DFT results

ZnS2O6F2 [P-3, no. 147]
functional: r²SCAN+rVV10 and r²SCAN
band center of the strongest IR absorption: 1245 1/cm
intensity of the strongest IR band: 3288 km/mol
total IR intensity: 5274 km/mol
largest ωLO among the polar modes: 1342 1/cm

Ba4SnAs4 [P42/nmc, no. 137]
functional: r²SCAN+rVV10 and r²SCAN
band center of the strongest IR absorption: 108 1/cm
intensity of the strongest IR band: 759 km/mol
total IR intensity: 2393 km/mol
largest ωLO among the polar modes: 224 1/cm

Mg3Ga2Se6 [R3, no. 146]
functional: r²SCAN+rVV10 and r²SCAN
band center of the strongest IR absorption: 229 1/cm
intensity of the strongest IR band: 633 km/mol
total IR intensity: 2751 km/mol
largest ωLO among the polar modes: 356 1/cm

As2Te2S [P-1, no. 2]
functional: r²SCAN+rVV10 and r²SCAN
band center of the strongest IR absorption: 358 1/cm
intensity of the strongest IR band: 257 km/mol
total IR intensity: 782 km/mol
largest ωLO among the polar modes: 370 1/cm

GeV2O4F2 [Pnma]
functional: r²SCAN+U and HSE06
band center of the strongest IR absorption: 497 1/cm
intensity of the strongest IR band: 1052 km/mol
total IR intensity: 6348 km/mol
largest ωLO among the polar modes: 854 1/cm

La2Mo3O12 [C2/c]
functional: DFT-r2SCAN
band center of the strongest IR absorption: 810 1/cm
intensity of the strongest IR band: 2653 km/mol
total IR intensity: 15302 km/mol
largest ωLO among the polar modes: 952 1/cm

K3FeO3 [C2/m]
functional: r²SCAN+U and HSE06
band center of the strongest IR absorption: 595 1/cm
intensity of the strongest IR band: 627 km/mol
total IR intensity: 2636 km/mol
largest ωLO among the polar modes: 672 1/cm

α-tellurium dioxide [P41212, no. 92]
functional: DFT-r2SCAN
band center of the strongest IR absorption: 584 1/cm
intensity of the strongest IR band: 939 km/mol
total IR intensity: 3574 km/mol
largest ωLO among the polar modes: 800 1/cm

InNbF6 [R-3, no. 148]
functional: DFT-r2SCAN
band center of the strongest IR absorption: 558 1/cm
intensity of the strongest IR band: 1650 km/mol
total IR intensity: 3291 km/mol
largest ωLO among the polar modes: 694 1/cm

KSr(BH4)3 [Pna21]
functional: DFT-r2SCAN
band center of the strongest IR absorption: 2391 1/cm
intensity of the strongest IR band: 687 km/mol
total IR intensity: 5595 km/mol
largest ωLO among the polar modes: 2451 1/cm

Ga2TiO5 [C2/c, no. 15]
functional: DFT-r2SCAN
band center of the strongest IR absorption: 234 1/cm
intensity of the strongest IR band: 1197 km/mol
total IR intensity: 9933 km/mol
largest ωLO among the polar modes: 821 1/cm

Bi4Ta2O11 [P-1, no. 2]
functional: DFT-r2SCAN
band center of the strongest IR absorption: 136 1/cm
intensity of the strongest IR band: 4288 km/mol
total IR intensity: 26814 km/mol
largest ωLO among the polar modes: 871 1/cm

Lu(OH)2Cl [Pnma]
functional: r²SCAN+rVV10 and r²SCAN
band center of the strongest IR absorption: 3686 1/cm
intensity of the strongest IR band: 659 km/mol
total IR intensity: 3086 km/mol
largest ωLO among the polar modes: 3709 1/cm

GaSe2 [P-1, no. 2]
functional: r²SCAN+rVV10 and r²SCAN
band center of the strongest IR absorption: 187 1/cm
intensity of the strongest IR band: 184 km/mol
total IR intensity: 461 km/mol
largest ωLO among the polar modes: 308 1/cm

potassium hydrogen sulfide [P21/m, no. 11]
functional: DFT-r2SCAN
band center of the strongest IR absorption: 138 1/cm
intensity of the strongest IR band: 84.8 km/mol
total IR intensity: 238 km/mol
largest ωLO among the polar modes: 2647 1/cm

NaZnSiO3(OH) [P212121, no. 19]
functional: DFT-r2SCAN
band center of the strongest IR absorption: 2821 1/cm
intensity of the strongest IR band: 2780 km/mol
total IR intensity: 6825 km/mol
largest ωLO among the polar modes: 2924 1/cm

GdFeO3-type TmVO3
functional: r²SCAN+U and HSE06
band center of the strongest IR absorption: 383 1/cm
intensity of the strongest IR band: 667 km/mol
total IR intensity: 4794 km/mol
largest ωLO among the polar modes: 750 1/cm

Ag2HgSiTeSe3 [Cm, no. 8]
functional: r²SCAN+rVV10 and r²SCAN
band center of the strongest IR absorption: 372 1/cm
intensity of the strongest IR band: 482 km/mol
total IR intensity: 1626 km/mol
largest ωLO among the polar modes: 425 1/cm

SrAgP [P63/mmc]
functional: DFT-r2SCAN
band center of the strongest IR absorption: 232 1/cm
intensity of the strongest IR band: 725 km/mol
total IR intensity: 1166 km/mol
largest ωLO among the polar modes: 275 1/cm

strontium pyrotantalate [Cmcm, no. 63]
functional: DFT-r2SCAN
band center of the strongest IR absorption: 183 1/cm
intensity of the strongest IR band: 2620 km/mol
total IR intensity: 14536 km/mol
largest ωLO among the polar modes: 880 1/cm

ZnMnO(AsO4) [Pnma, no. 62]
functional: r²SCAN+U and HSE06
band center of the strongest IR absorption: 518 1/cm
intensity of the strongest IR band: 830 km/mol
total IR intensity: 5146 km/mol
largest ωLO among the polar modes: 946 1/cm

melilite-type Nd2Be2SiO7
functional: DFT-r2SCAN
band center of the strongest IR absorption: 937 1/cm
intensity of the strongest IR band: 1978 km/mol
total IR intensity: 9923 km/mol
largest ωLO among the polar modes: 1075 1/cm

strontium thiogallate [Cccm, no. 66]
functional: DFT-r2SCAN
band center of the strongest IR absorption: 282 1/cm
intensity of the strongest IR band: 751 km/mol
total IR intensity: 2169 km/mol
largest ωLO among the polar modes: 387 1/cm

RbIn5S8 [C2/m, no. 12]
functional: DFT-r2SCAN
band center of the strongest IR absorption: 219 1/cm
intensity of the strongest IR band: 1096 km/mol
total IR intensity: 5710 km/mol
largest ωLO among the polar modes: 359 1/cm

KNaLaNbO5 [P4/nmm, no. 129]
functional: DFT-r2SCAN
band center of the strongest IR absorption: 362 1/cm
intensity of the strongest IR band: 1719 km/mol
total IR intensity: 6098 km/mol
largest ωLO among the polar modes: 856 1/cm

CuGa2O(SeO3)3 [Pmna, no. 53]
functional: r²SCAN and HSE06
band center of the strongest IR absorption: 677 1/cm
intensity of the strongest IR band: 1565 km/mol
total IR intensity: 9592 km/mol
largest ωLO among the polar modes: 887 1/cm

CsNa3Li12Ge4O16 [I4/m]
functional: DFT-r2SCAN
band center of the strongest IR absorption: 732 1/cm
intensity of the strongest IR band: 1829 km/mol
total IR intensity: 16263 km/mol
largest ωLO among the polar modes: 831 1/cm

Ba2Bi2O2Te3 [C2/m]
functional: r²SCAN+rVV10 and r²SCAN
band center of the strongest IR absorption: 468 1/cm
intensity of the strongest IR band: 1917 km/mol
total IR intensity: 5528 km/mol
largest ωLO among the polar modes: 532 1/cm

K2PdAs2 [Cmcm, no. 63]
functional: r²SCAN+rVV10 and r²SCAN
band center of the strongest IR absorption: 283 1/cm
intensity of the strongest IR band: 73.5 km/mol
total IR intensity: 447 km/mol
largest ωLO among the polar modes: 291 1/cm

ZrIrBi [F-43m, no. 216]
functional: DFT-r2SCAN
band center of the strongest IR absorption: 182 1/cm
intensity of the strongest IR band: 457 km/mol
total IR intensity: 695 km/mol
largest ωLO among the polar modes: 201 1/cm

La3AsS6 [Cmc21, no. 36]
functional: r²SCAN+rVV10 and r²SCAN
band center of the strongest IR absorption: 192 1/cm
intensity of the strongest IR band: 584 km/mol
total IR intensity: 4691 km/mol
largest ωLO among the polar modes: 366 1/cm

Y2VO5 [C2/c, no. 15]
functional: r²SCAN+U and HSE06
band center of the strongest IR absorption: 509 1/cm
intensity of the strongest IR band: 1132 km/mol
total IR intensity: 8066 km/mol
largest ωLO among the polar modes: 880 1/cm